First-principles data

Compound; Symmetry; System; Functional; Result
tetragonal Pt12TaY3; P4/mmm; -; vdW-DF3-opt2; near-Fermi-level density of states (DOS, window half-width ≈ 0.4 eV) 0.470 states/eV per atom
tetragonal Hf2Ge; I4/mcm; (100) face, 13.1 Å thick; DFT-HSE06; near-Fermi-level density of states (DOS, window half-width ≈ 0.2 eV) 0.417 states/eV per atom
CsAlH2; Cmcm; (100) surface, 5.9 Å film; DFT-HSE06; theoretical band gap E_g 0.88 eV
tetragonal NiPt3Fe2; P4/mmm; (110) face, 7.6 Å thick; DFT-r2SCAN; net spin moment 1.45 μB per atom
rhombohedral AlRhCa2; R3m; (11-20) face, 6.3 Å thick; DFT-PBEsol; work function Φ 3.31 eV
trigonal NiFe2Mn; P3m1; (11-20) face, 7.3 Å thick; HSE12s; theoretical band gap E_g 0.00 eV
Pb2CdTe3; P-3m1; -; DFT-HSE06; "unit cell dimension a 4.508 Å; cell parameter along the c axis 11.01 Å; ρ 7.794 g/cm^3; mean nearest-neighbour (NN) spacing 3.152 Å; minimum interatomic distance 3.074 Å"
triclinic IrLa6P2Se3; P-1; -; DFT-HSE06; near-Fermi-level density of states (DOS, window half-width ≈ 0.4 eV) 0.443 states/eV per atom
orthorhombic Al4CuPdCa2; Amm2; (010) face, 8.3 Å thick; r2SCAN+SOC; work function Φ 3.84 eV
hexagonal Na3Sr3Sb2Bi; P-62m; -; DFT-PBEsol; average electron effective mass 0.09 mₑ
trigonal CeH2P2O6; P-3m1; ultrathin sheet, 3 monolayers; DFT-PBEsol; VBM depth below vacuum 6.63 eV
monoclinic ordered K2Na0.5Li0.5BP2; Cm; -; DFT-PBEsol; average electron effective mass 0.92 mₑ